Computed values

Task: estimate the PET-OMat-S (machine-learned potential) result for Li₃Bi in P6₃/mmc (uniaxial strain ε = +2.4% along [11-20]).
Answer: wavenumber of the lowest-lying optical phonon at the Brillouin zone centre (negative if imaginary) 36.13 cm⁻¹

Task: estimate the PET-OMAD-S+D3(BJ) (machine-learned potential) result for Si₂GeN₄ in P2₁/m (uniaxial strain ε = +1% along [010]).
Answer: wavenumber of the lowest-lying optical phonon at the Brillouin zone centre (negative if imaginary) 130.1 cm⁻¹

Q: What does MACE-MPA-0 (machine-learned potential) give for ZrVCN in P4/mmm?
A: The wavenumber of the lowest-lying optical phonon at the Brillouin zone centre (negative if imaginary) is 129.0 cm⁻¹.

Q: What does GFN1-xTB (tight binding) give for InAs in P6₃/mmc (remark: doubtful: it relaxed to a cell whose proportions differ from the given one's by over 8%)?
A: The wavenumber of the lowest-lying optical phonon at the Brillouin zone centre (negative if imaginary) is 116.8 cm⁻¹.

Task: estimate the MACE-MPA-0 (machine-learned potential) result for WIn₂B₂ in Imm2.
Answer: wavenumber of the lowest-lying optical phonon at the Brillouin zone centre (negative if imaginary) 57.92 cm⁻¹

Task: estimate the PET-OMat-S (machine-learned potential) result for V2NP in R-3m.
Answer: wavenumber of the lowest-lying optical phonon at the Brillouin zone centre (negative if imaginary) 204.6 cm⁻¹

Task: estimate the r2SCAN result for a two-dimensional crystal of GaTe.
Answer: wavenumber of the lowest-lying optical phonon at the Brillouin zone centre (negative if imaginary) 46.59 cm⁻¹

Task: estimate the vdW-DF result for a two-dimensional crystal of IrO₂ (biaxial strain ε_∥ = +0.5%).
Answer: wavenumber of the lowest-lying optical phonon at the Brillouin zone centre (negative if imaginary) 397.7 cm⁻¹

Task: estimate the PET-MAD-S 1.6 (machine-learned potential) result for WTi₃Si₄ in Pmm2.
Answer: wavenumber of the lowest-lying optical phonon at the Brillouin zone centre (negative if imaginary) 72.56 cm⁻¹

Task: estimate the LDA result for 3C-SiC in F-43m (uniaxial strain ε = +2.4% along [001]).
Answer: wavenumber of the lowest-lying optical phonon at the Brillouin zone centre (negative if imaginary) 785.4 cm⁻¹

Q: What does PET-OMat-S (machine-learned potential) give for Pt₇Au in Fm-3m?
A: The wavenumber of the lowest-lying optical phonon at the Brillouin zone centre (negative if imaginary) is 73.93 cm⁻¹.

Task: estimate the EAM (force field) result for B11 ZrAg in P4/nmm (under biaxial strain of -1% in the (100) plane).
Answer: wavenumber of the lowest-lying optical phonon at the Brillouin zone centre (negative if imaginary) 115.3 cm⁻¹

Task: estimate the PET-OMAD-S+D3(BJ) (machine-learned potential) result for WMoSe4 in P-6m2 (+0.75% biaxial strain in the (0001) plane).
Answer: wavenumber of the lowest-lying optical phonon at the Brillouin zone centre (negative if imaginary) 31.70 cm⁻¹

Task: estimate the PBEsol result for InGaPAs in R3m.
Answer: wavenumber of the lowest-lying optical phonon at the Brillouin zone centre (negative if imaginary) 54.16 cm⁻¹

Q: What does PET-MAD-S 1.6 (machine-learned potential) give for TiWO₅ in Amm2?
A: The wavenumber of the lowest-lying optical phonon at the Brillouin zone centre (negative if imaginary) is -386.3 cm⁻¹.

Q: What does PBEsol give for α-SrSi₂ (under biaxial strain of +2.25% in the (001) plane)?
A: The wavenumber of the lowest-lying optical phonon at the Brillouin zone centre (negative if imaginary) is 61.03 cm⁻¹.

Task: estimate the PBE result for Ge3Si in P3m1.
Answer: wavenumber of the lowest-lying optical phonon at the Brillouin zone centre (negative if imaginary) 56.14 cm⁻¹

Task: estimate the PBE+D3(BJ) result for WMoS3Se in Cm.
Answer: wavenumber of the lowest-lying optical phonon at the Brillouin zone centre (negative if imaginary) 134.1 cm⁻¹, average high-frequency dielectric constant 12.77 and isotropically averaged refractive index n(λ → ∞) 3.573

Task: estimate the SevenNet-0 (machine-learned potential) result for Ca₂TiMnO₆ in Fm-3m (remark: not the ground state).
Answer: wavenumber of the lowest-lying optical phonon at the Brillouin zone centre (negative if imaginary) -193.8 cm⁻¹

Q: What does r2SCAN give for famatinite-type Ga₃AlAs₄ (under biaxial strain of +1.5% in the (100) plane)?
A: The wavenumber of the lowest-lying optical phonon at the Brillouin zone centre (negative if imaginary) is 84.71 cm⁻¹.

Task: estimate the PBEsol result for CdSbS₂Br in C2/m (+3% strain along [100], no Poisson relaxation).
Answer: wavenumber of the lowest-lying optical phonon at the Brillouin zone centre (negative if imaginary) 31.31 cm⁻¹, average high-frequency dielectric constant 8.806 and isotropically averaged refractive index n(λ → ∞) 2.967

Q: What does MACE-MPA-0 (machine-learned potential) give for Ba₂TiNbO₆ in P4/mmm?
A: The wavenumber of the lowest-lying optical phonon at the Brillouin zone centre (negative if imaginary) is -98.61 cm⁻¹.

Q: What does AM05 give for Ge₂SeTe in P4/mmm (at p = 0.5 GPa)?
A: The wavenumber of the lowest-lying optical phonon at the Brillouin zone centre (negative if imaginary) is -102.8 cm⁻¹.

Q: What does PBEsol give for LiC in Immm (+2.4% biaxial strain in the (001) plane, other dimensions held)?
A: The wavenumber of the lowest-lying optical phonon at the Brillouin zone centre (negative if imaginary) is 285.8 cm⁻¹, the average high-frequency dielectric constant is 3.355 and the isotropically averaged refractive index n(λ → ∞) is 1.832.

Q: What does PBE give for RuNiSi₂ in P4/mmm (at p = 3 GPa)?
A: The wavenumber of the lowest-lying optical phonon at the Brillouin zone centre (negative if imaginary) is 132.0 cm⁻¹.

Task: estimate the r2SCAN result for hexagonal-diamond Ge in P6₃/mmc.
Answer: wavenumber of the lowest-lying optical phonon at the Brillouin zone centre (negative if imaginary) 57.99 cm⁻¹

Q: What does PBE give for TaNbC₂ in R-3m (under biaxial strain of -3% in the (0001) plane)?
A: The wavenumber of the lowest-lying optical phonon at the Brillouin zone centre (negative if imaginary) is 101.8 cm⁻¹.

Task: estimate the PBEsol result for Pb2TiSnO6 in P4/mmm.
Answer: wavenumber of the lowest-lying optical phonon at the Brillouin zone centre (negative if imaginary) -205.0 cm⁻¹

Q: What does GFN1-xTB (tight binding) give for 2H-NbS2 in P63/mmc (at 2 GPa)?
A: The wavenumber of the lowest-lying optical phonon at the Brillouin zone centre (negative if imaginary) is -51.46 cm⁻¹.

Task: estimate the GFN1-xTB (tight binding) result for SnSi₃ in R3m (with the lattice vectors of GeSi₃).
Answer: wavenumber of the lowest-lying optical phonon at the Brillouin zone centre (negative if imaginary) 25.83 cm⁻¹

Q: What does PET-OMAD-S (machine-learned potential) give for Pd₂BiAs in P-6m2?
A: The wavenumber of the lowest-lying optical phonon at the Brillouin zone centre (negative if imaginary) is 83.40 cm⁻¹.

Task: estimate the LDA result for Cd₃SeTe₂ in P3m1 (at p = 4.5 GPa).
Answer: wavenumber of the lowest-lying optical phonon at the Brillouin zone centre (negative if imaginary) 14.55 cm⁻¹